Relaxed structures from a DFT study of Tl on Si's site at the 90° Shockley partial in Si (Fd-3m)

They can include metastable forms and reference structures, such as a clean host or a free molecule. Learned potentials proposed many of the starting structures, and made any amorphous part.

The defect in the dipole's cell (Si575Tl, net moment 1 μB), relaxed in r2SCAN:
576
Lattice="18.8602 -18.9094 0.0129 21.0645 18.9094 -0.0214 0 0 15.3992" pbc="T T T"
Si 19.646 -16.149 0.018
Si 21.833 -15.347 0.018
Si 15.079 -12.994 0.012
Si 21.74 -12.99 0.013
Si 17.298 -12.199 0.015
Si 23.924 -12.161 0.012
Si 10.551 -9.865 0.011
Si 17.266 -9.834 0.011
Si 23.899 -9.82 0.009
Si 19.491 -9.05 0.011
Si 19.52 -6.69 0.011
Si 26.126 -6.702 0.003
Si 8.26 -5.882 0.006
Si 15.069 -5.896 0.004
Si 21.747 -5.901 0.009
Si 28.338 -5.936 0.026
Si 28.381 -3.593 0.037
Si 34.817 -3.643 -0.005
Si 15.164 -3.53 0.004
Si 21.85 -3.543 0.009
Si 3.68 -2.756 0.018
Si 17.437 -2.757 0.006
Si 24.085 -2.754 0.003
Si 17.73 -0.407 0.014
Si 1.084 0.396 0.032
Si 19.966 0.396 -0.002
Si 20.236 2.746 0.014
Si 34.067 2.709 0.035
Si 7.341 2.791 0
Si 13.74 2.896 0.016
Si 22.477 3.542 0.019
Si 15.948 3.607 0.007
Si 36.262 3.552 0.021
Si 29.371 5.819 0.001
Si 16.014 5.943 0.01
Si 22.616 5.9 0.001
Si 31.614 6.642 -0.007
Si 18.225 6.711 0.003
Si 24.866 6.671 -0.005
Si 24.894 9.041 -0.002
Si 11.643 9.064 -0.008
Si 18.248 9.057 0.005
Si 13.849 9.826 0.025
Si 20.456 9.848 -0.003
Si 27.125 9.835 0.012
Si 20.422 12.204 -0.003
Si 27.102 12.21 -0.001
Si 16.024 12.934 -0.006
Si 22.631 12.994 -0.007
Si 22.537 15.353 -0.007
Si 18.11 16.131 -0.006
Si 3.349 -0.397 0.08
Si 7.629 0.428 0.07
Si 29.353 3.417 0.071
Si 13.827 12.158 0.06
Si 30.598 -2.881 0.177
Si 13.345 0.614 0.262
Si 31.148 -0.652 0.707
Si 11.132 0.618 1.253
Si 33.354 -0.618 1.684
Si 11.718 -3.424 1.804
Si 10.575 2.869 1.759
Si 18.429 -12.986 1.937
Si 25.026 -12.958 1.922
Si 13.901 -12.255 1.935
Si 20.635 -12.195 1.936
Si 13.895 -9.862 1.926
Si 20.601 -9.84 1.933
Si 27.188 -9.82 1.908
Si 16.134 -9.062 1.937
Si 29.405 -9.097 1.928
Si 9.432 -9.042 1.936
Si 22.808 -9.041 1.935
Si 29.401 -6.778 1.937
Si 16.167 -6.685 1.939
Si 22.835 -6.691 1.933
Si 9.435 -6.637 1.926
Si 18.413 -5.907 1.937
Si 25.05 -5.909 1.927
Si 11.686 -5.824 1.866
Si 25.139 -3.557 1.93
Si 4.833 -3.532 1.947
Si 18.516 -3.543 1.94
Si 33.755 -2.909 1.939
Si 20.767 -2.752 1.931
Si 14.054 -2.7 1.908
Si 21.041 -0.4 1.914
Si 27.612 -0.429 1.884
Si 23.312 0.389 1.864
Si 37.718 0.401 1.922
Si 23.616 2.739 1.915
Si 4.081 2.762 1.932
Si 16.955 2.756 1.94
Si 32.742 3.383 1.93
Si 19.178 3.547 1.939
Si 25.916 3.486 1.906
Si 6.23 3.609 1.903
Si 12.707 3.732 1.92
Si 32.726 5.799 1.915
Si 19.295 5.902 1.929
Si 25.99 5.863 1.912
Si 12.733 6.039 1.931
Si 28.254 6.624 1.94
Si 14.948 6.741 1.935
Si 21.521 6.697 1.925
Si 8.343 6.768 1.862
Si 28.268 9.026 1.928
Si 14.953 9.069 1.947
Si 21.555 9.057 1.925
Si 17.153 9.846 1.931
Si 23.781 9.843 1.921
Si 17.119 12.187 1.932
Si 23.756 12.209 1.921
Si 19.31 12.987 1.924
Si 25.977 13.011 1.923
Si 19.214 15.337 1.919
Si 21.399 16.142 1.917
Si 21.087 18.501 1.93
Si 16.35 -16.145 1.953
Si 18.544 -15.342 1.95
Si 31.597 -6.023 2.03
Si 27.356 -2.786 1.961
Si 7.057 -2.705 1.954
Si 14.524 -0.372 2.01
Si 4.481 0.415 2
Si 16.74 0.402 1.962
Si 31.582 -3.703 2.105
Si 6.792 -0.339 2.106
Si 30.387 2.643 2.052
Si 29.81 0.336 2.334
Si 11.229 -0.341 3.46
Si 34.259 0.335 3.693
Si 9.467 3.685 3.695
Si 26.091 -9.068 3.84
Si 12.777 -9.031 3.843
Si 12.792 -6.631 3.821
Si 24.073 -2.759 3.849
Si 10.656 -2.648 3.751
Si 24.292 -0.404 3.824
Si 36.571 -0.417 3.792
Si 1.108 0.405 3.849
Si 26.512 0.368 3.777
Si 33.996 2.704 3.828
Si 13.675 2.784 3.827
Si 22.521 3.538 3.842
Si 36.221 3.532 3.837
Si 22.629 5.903 3.843
Si 9.45 6.009 3.765
Si 31.61 6.633 3.847
Si 24.877 6.68 3.837
Si 24.911 9.057 3.84
Si 20.444 9.838 3.85
Si 27.151 9.858 3.845
Si 20.414 12.194 3.848
Si 27.146 12.252 3.84
Si 22.621 12.984 3.844
Si 22.521 15.341 3.841
Si 18.111 16.144 3.843
Si 19.665 -16.144 3.87
Si 21.845 -15.34 3.87
Si 15.07 -13.01 3.855
Si 21.739 -12.99 3.861
Si 17.293 -12.212 3.859
Si 23.93 -12.192 3.857
Si 10.548 -9.871 3.857
Si 17.265 -9.847 3.857
Si 23.893 -9.849 3.855
Si 19.49 -9.059 3.857
Si 19.521 -6.699 3.856
Si 26.094 -6.741 3.851
Si 28.308 -6.039 3.857
Si 15.054 -5.869 3.862
Si 21.745 -5.904 3.856
Si 8.322 -5.803 3.859
Si 28.33 -3.732 3.867
Si 34.821 -3.616 3.89
Si 15.125 -3.492 3.868
Si 21.847 -3.549 3.852
Si 8.309 -3.388 3.851
Si 3.655 -2.762 3.862
Si 17.419 -2.742 3.866
Si 3.337 -0.403 3.87
Si 17.718 -0.393 3.921
Si 13.424 0.426 3.9
Si 19.99 0.396 3.872
Si 20.267 2.748 3.853
Si 26.982 2.697 3.874
Si 7.295 2.894 3.856
Si 15.889 3.556 3.856
Si 29.356 5.821 3.901
Si 15.99 5.908 3.859
Si 18.206 6.689 3.852
Si 11.642 6.774 3.853
Si 18.237 9.039 3.852
Si 11.639 9.094 3.861
Si 13.858 9.813 3.883
Si 13.844 12.134 3.919
Si 16.022 12.952 3.868
Si 30.465 -2.872 4.032
Si 29.322 3.422 3.981
Si 7.702 0.604 4.122
Si 29.904 -0.621 4.54
Si 9.905 0.609 5.123
Si 27.688 -0.616 5.528
Si 10.443 2.853 5.628
Si 11.708 -3.433 5.736
Si 33.413 -0.43 5.726
Si 37.702 0.394 5.71
Si 8.358 6.75 5.715
Si 21.106 18.509 5.745
Si 16.32 -16.154 5.78
Si 18.523 -15.354 5.788
Si 18.419 -12.996 5.787
Si 25.025 -12.943 5.796
Si 13.945 -12.206 5.779
Si 20.627 -12.206 5.787
Si 20.59 -9.85 5.785
Si 13.917 -9.829 5.766
Si 27.195 -9.826 5.761
Si 22.797 -9.059 5.779
Si 29.401 -9.063 5.796
Si 9.43 -9.047 5.782
Si 16.152 -9.047 5.779
Si 16.181 -6.679 5.776
Si 22.817 -6.713 5.782
Si 29.397 -6.74 5.805
Si 9.433 -6.645 5.78
Si 31.602 -6 5.85
Si 18.425 -5.905 5.78
Si 25.027 -5.944 5.776
Si 11.68 -5.831 5.759
Si 25.086 -3.609 5.78
Si 4.817 -3.546 5.775
Si 18.53 -3.546 5.778
Si 27.295 -2.898 5.772
Si 20.78 -2.751 5.779
Si 33.704 -2.794 5.79
Si 7.028 -2.707 5.768
Si 14.014 -2.695 5.816
Si 21.06 -0.402 5.789
Si 4.32 0.409 5.822
Si 16.58 0.407 5.843
Si 23.3 0.402 5.772
Si 4.085 2.774 5.784
Si 16.942 2.75 5.779
Si 23.594 2.752 5.779
Si 19.173 3.54 5.768
Si 25.872 3.525 5.78
Si 32.866 3.508 5.784
Si 6.24 3.632 5.801
Si 12.654 3.586 5.755
Si 12.702 5.931 5.763
Si 19.293 5.898 5.774
Si 25.973 5.892 5.774
Si 32.788 5.883 5.767
Si 14.915 6.695 5.786
Si 21.521 6.689 5.768
Si 28.229 6.665 5.796
Si 14.938 9.034 5.803
Si 21.554 9.049 5.77
Si 28.257 9.053 5.777
Si 17.145 9.816 5.779
Si 23.78 9.833 5.766
Si 17.122 12.157 5.778
Si 23.751 12.199 5.765
Si 19.307 12.987 5.773
Si 25.969 13.002 5.76
Si 19.217 15.344 5.769
Si 21.405 16.146 5.767
Si 31.577 -3.675 5.906
Si 6.527 -0.373 5.883
Si 14.259 -0.333 5.945
Si 30.637 2.684 5.869
Si 31.226 0.373 6.183
Si 9.813 -0.371 7.308
Si 26.772 0.329 7.543
Si 10.409 -2.679 7.594
Si 24.446 -0.412 7.642
Si 34.521 0.37 7.614
Si 9.464 3.678 7.588
Si 9.442 6.001 7.641
Si 19.647 -16.149 7.718
Si 21.833 -15.347 7.719
Si 15.082 -12.991 7.709
Si 21.741 -12.989 7.712
Si 17.301 -12.197 7.713
Si 23.925 -12.16 7.711
Si 10.551 -9.861 7.709
Si 17.267 -9.833 7.709
Si 23.9 -9.818 7.708
Si 12.787 -9.05 7.693
Si 19.491 -9.05 7.709
Si 26.107 -9.037 7.686
Si 12.814 -6.665 7.671
Si 19.52 -6.69 7.71
Si 26.127 -6.698 7.701
Si 8.26 -5.879 7.704
Si 15.069 -5.895 7.702
Si 21.747 -5.901 7.708
Si 28.339 -5.931 7.726
Si 28.381 -3.584 7.735
Si 34.807 -3.631 7.691
Si 8.186 -3.507 7.695
Si 15.165 -3.529 7.702
Si 21.85 -3.542 7.709
Si 3.681 -2.756 7.718
Si 17.437 -2.757 7.702
Si 24.085 -2.754 7.702
Si 17.73 -0.407 7.709
Si 36.728 -0.412 7.667
Si 1.084 0.397 7.731
Si 19.965 0.396 7.69
Si 20.234 2.747 7.695
Si 27.017 2.69 7.672
Si 34.057 2.713 7.696
Si 7.341 2.792 7.702
Si 13.74 2.896 7.715
Si 29.335 3.432 7.72
Si 22.475 3.544 7.688
Si 15.949 3.606 7.706
Si 36.255 3.555 7.693
Si 29.365 5.838 7.708
Si 16.015 5.941 7.709
Si 22.612 5.902 7.698
Si 31.614 6.646 7.69
Si 11.646 6.743 7.684
Si 18.226 6.71 7.702
Si 24.86 6.677 7.702
Si 24.891 9.046 7.696
Si 11.644 9.066 7.693
Si 18.249 9.055 7.705
Si 13.849 9.827 7.727
Si 20.457 9.848 7.697
Si 27.12 9.851 7.693
Si 20.423 12.204 7.696
Si 27.099 12.22 7.688
Si 16.021 12.943 7.693
Si 22.632 12.995 7.693
Si 22.538 15.354 7.692
Si 18.106 16.133 7.692
Si 3.349 -0.397 7.781
Si 7.63 0.429 7.771
Si 13.827 12.161 7.763
Si 30.591 -2.848 7.864
Si 13.346 0.614 7.961
Si 31.129 -0.593 8.378
Si 11.133 0.618 8.953
Si 33.337 -0.596 9.376
Si 11.719 -3.421 9.503
Si 10.577 2.869 9.46
Si 16.333 -16.145 9.641
Si 18.532 -15.344 9.644
Si 18.426 -12.987 9.637
Si 25.026 -12.957 9.622
Si 13.906 -12.251 9.632
Si 20.633 -12.197 9.635
Si 13.898 -9.857 9.625
Si 20.599 -9.841 9.632
Si 27.188 -9.816 9.608
Si 16.137 -9.06 9.636
Si 29.406 -9.092 9.628
Si 9.433 -9.035 9.634
Si 22.807 -9.042 9.634
Si 29.401 -6.771 9.637
Si 16.167 -6.684 9.638
Si 22.833 -6.692 9.632
Si 9.437 -6.631 9.623
Si 18.412 -5.907 9.636
Si 25.05 -5.909 9.627
Si 11.689 -5.819 9.565
Si 25.137 -3.557 9.63
Si 4.834 -3.533 9.646
Si 18.512 -3.543 9.638
Si 33.746 -2.889 9.634
Si 20.762 -2.754 9.629
Si 14.056 -2.699 9.606
Si 21.031 -0.402 9.608
Si 27.606 -0.421 9.595
Si 23.298 0.385 9.559
Si 37.711 0.402 9.618
Si 30.501 2.607 9.58
Si 23.573 2.74 9.593
Si 4.079 2.762 9.633
Si 16.96 2.756 9.636
Si 32.784 3.388 9.607
Si 19.184 3.546 9.631
Si 25.848 3.483 9.591
Si 6.229 3.61 9.604
Si 12.71 3.731 9.621
Si 32.731 5.81 9.611
Si 19.295 5.901 9.627
Si 25.985 5.865 9.616
Si 12.735 6.039 9.63
Si 14.949 6.74 9.635
Si 21.52 6.696 9.624
Si 28.238 6.675 9.625
Si 8.343 6.77 9.562
Si 14.954 9.068 9.647
Si 21.556 9.056 9.624
Si 28.257 9.062 9.607
Si 17.154 9.847 9.629
Si 23.781 9.845 9.621
Si 17.119 12.189 9.629
Si 23.756 12.211 9.62
Si 19.311 12.988 9.623
Si 25.979 13.01 9.621
Si 19.213 15.338 9.617
Si 21.398 16.143 9.615
Si 21.082 18.502 9.627
Si 31.592 -6.003 9.723
Si 27.356 -2.784 9.664
Si 7.058 -2.705 9.653
Si 14.526 -0.371 9.708
Si 4.48 0.415 9.7
Si 16.743 0.402 9.66
Si 31.57 -3.675 9.799
Si 6.793 -0.339 9.806
Si 29.802 0.354 10.055
Si 11.231 -0.34 11.16
Si 34.253 0.333 11.396
Si 9.468 3.685 11.395
Si 26.091 -9.066 11.54
Si 12.793 -9.01 11.542
Si 12.801 -6.616 11.521
Si 24.047 -2.791 11.55
Si 10.657 -2.648 11.451
Si 24.241 -0.45 11.521
Si 36.567 -0.417 11.489
Si 26.437 0.308 11.479
Si 1.104 0.405 11.547
Si 33.994 2.7 11.537
Si 13.682 2.784 11.527
Si 22.51 3.538 11.543
Si 36.216 3.529 11.536
Si 22.625 5.902 11.544
Si 9.45 6.01 11.464
Si 24.872 6.682 11.537
Si 31.632 6.675 11.542
Si 18.238 9.038 11.55
Si 24.91 9.059 11.54
Si 20.446 9.837 11.55
Si 27.15 9.86 11.546
Si 20.414 12.193 11.548
Si 27.146 12.254 11.542
Si 22.621 12.985 11.544
Si 22.52 15.341 11.54
Si 18.11 16.145 11.54
Si 19.653 -16.145 11.569
Si 21.837 -15.341 11.569
Si 15.066 -13.013 11.555
Si 21.737 -12.99 11.561
Si 17.289 -12.216 11.559
Si 23.929 -12.192 11.557
Si 17.262 -9.851 11.557
Si 10.572 -9.841 11.555
Si 23.892 -9.848 11.555
Si 19.485 -9.065 11.557
Si 19.514 -6.707 11.556
Si 26.095 -6.738 11.552
Si 28.31 -6.034 11.558
Si 15.06 -5.861 11.562
Si 21.735 -5.918 11.556
Si 8.322 -5.804 11.559
Si 28.333 -3.724 11.57
Si 21.827 -3.568 11.552
Si 34.819 -3.614 11.581
Si 15.129 -3.486 11.568
Si 8.31 -3.388 11.551
Si 3.655 -2.765 11.562
Si 17.42 -2.74 11.566
Si 3.335 -0.405 11.569
Si 17.718 -0.391 11.621
Si 13.427 0.426 11.6
Si 19.988 0.396 11.572
Si 26.773 2.617 11.557
Si 20.261 2.748 11.553
Si 7.295 2.894 11.555
Si 15.897 3.555 11.556
Si 15.992 5.907 11.558
Si 29.377 5.972 11.556
Si 18.207 6.688 11.551
Si 11.643 6.774 11.552
Si 11.639 9.095 11.56
Si 13.856 9.819 11.578
Si 13.84 12.143 11.612
Si 16.021 12.954 11.563
Si 30.464 -2.851 11.735
Si 7.703 0.604 11.822
Tl 29.248 3.357 11.779
Si 29.908 -0.595 12.266
Si 9.906 0.608 12.822
Si 27.679 -0.609 13.225
Si 10.445 2.852 13.327
Si 11.709 -3.432 13.437
Si 33.437 -0.455 13.435
Si 37.699 0.394 13.41
Si 8.357 6.75 13.414
Si 21.104 18.509 13.444
Si 16.308 -16.155 13.488
Si 18.514 -15.357 13.491
Si 18.416 -12.997 13.488
Si 25.024 -12.943 13.495
Si 13.94 -12.208 13.48
Si 20.624 -12.207 13.487
Si 20.588 -9.852 13.485
Si 13.918 -9.829 13.467
Si 27.195 -9.827 13.46
Si 22.796 -9.06 13.48
Si 29.4 -9.064 13.495
Si 9.432 -9.047 13.483
Si 16.152 -9.047 13.48
Si 16.18 -6.68 13.477
Si 22.815 -6.714 13.482
Si 29.398 -6.741 13.504
Si 9.434 -6.645 13.482
Si 31.602 -5.998 13.546
Si 18.423 -5.906 13.481
Si 25.027 -5.944 13.478
Si 11.682 -5.83 13.46
Si 25.087 -3.61 13.48
Si 4.818 -3.55 13.478
Si 18.526 -3.548 13.48
Si 27.297 -2.894 13.475
Si 20.774 -2.755 13.481
Si 33.716 -2.811 13.495
Si 7.028 -2.708 13.468
Si 14.016 -2.694 13.517
Si 21.05 -0.405 13.493
Si 4.319 0.408 13.521
Si 16.583 0.408 13.545
Si 23.285 0.396 13.474
Si 4.082 2.773 13.481
Si 16.947 2.751 13.484
Si 23.554 2.751 13.499
Si 19.181 3.539 13.476
Si 25.813 3.512 13.493
Si 32.91 3.503 13.521
Si 6.238 3.631 13.499
Si 12.656 3.585 13.453
Si 12.703 5.931 13.462
Si 19.293 5.898 13.476
Si 25.975 5.881 13.463
Si 32.783 5.879 13.469
Si 14.915 6.697 13.484
Si 21.521 6.687 13.47
Si 28.232 6.672 13.493
Si 14.937 9.037 13.499
Si 21.555 9.048 13.471
Si 28.255 9.059 13.486
Si 17.145 9.816 13.476
Si 23.781 9.832 13.468
Si 17.122 12.157 13.474
Si 23.751 12.198 13.466
Si 19.307 12.986 13.471
Si 25.971 12.995 13.466
Si 19.217 15.343 13.467
Si 21.405 16.146 13.466
Si 31.58 -3.675 13.603
Si 6.526 -0.373 13.581
Si 14.261 -0.332 13.646
Si 30.761 2.598 13.734
Si 31.267 0.311 13.941
Si 9.813 -0.372 15.007
Si 26.768 0.331 15.241
Si 10.408 -2.68 15.294
Si 24.445 -0.411 15.34
Si 34.529 0.365 15.321
Si 9.464 3.677 15.285
Si 9.442 6 15.34
Si 12.786 -9.052 15.393
Si 26.106 -9.04 15.386
Si 12.814 -6.667 15.372
Si 8.185 -3.509 15.396
Si 36.735 -0.414 15.372
Si 27.028 2.691 15.353
Si 11.646 6.742 15.382
